1. InGaO₃ (Cm), -1.6% strain applied along the [001] axis: DFT-PBE direction-averaged hole mass m_h (harmonic mean) 1.905 m_e
2. Ca2Au2Pb (P4/mbm), +2% uniaxial strain along [110], other dimensions held: DFT-PBE theoretical bandgap energy 0.00 eV
3. cubic lanthanum gallate: DFT-PBEsol theoretical direct gap E_g,dir 3.587 eV [experiment: LaGaO3 (orthorhombic perovskite, Pnma): band gap 4.4 eV]
4. KNaVNbO₆ (Pmmm): SevenNet-l3i5 (machine-learned potential) bulk modulus B_0 175 GPa
5. HfV (P6̄m2): DFT-PBEsol net spin moment 0.54 μ_B/atom
6. TaNb₂VO₁₀ (P4mm): DFT-PBEsol enthalpy of formation -2.53 eV/atom
7. Sc2AlGa3Sb6 (Cm), at 1.5 GPa: optB88-vdW density of states within about 0.4 eV of the Fermi energy 0.469 states/eV per atom
8. GaAlNP (Pmm2), under biaxial strain of +0.5% in the (001) plane: DFT-PBE distance from P to its farthest first-shell neighbor 2.321 Å, strain along the (001) plane normal -0.533 %
9. Hf3Si3N8 (R3): DFT (LDA) (remark: doubtful: it includes the strain energy of another functional's geometry) enthalpy of formation -1.50 eV/atom
10. CsAuTe (Pmma): GW (G₀W₀@LDA) theoretical direct gap E_g,dir 1.815 eV
11. MoSiC₂ (R3m): DFT-PBE density of states within about 0.2 eV of the Fermi energy 0.402 states/eV per atom, mean Fermi velocity ⟨v_F⟩ 3.040 10⁵ m/s
12. α-tungsten diphosphide, -0.8% strain applied along the [010] axis: rev-vdW-DF2 density of states within about 0.2 eV of the Fermi energy 0.295 states/eV per atom, energy relative to the unstrained structure 0.783 meV/atom, uniaxial stress σ (positive in tension) -2.201 GPa